Task: estimate the DFT-LDA result for rhombohedral Au$_2$Bi$_2$PNCl$_2$ (space group R3m, rhombohedral) (1 + 1 superlattice).
Answer: density of states N(E) averaged over approximately E$_F$ ± 0.4 eV 0.375 states/eV per atom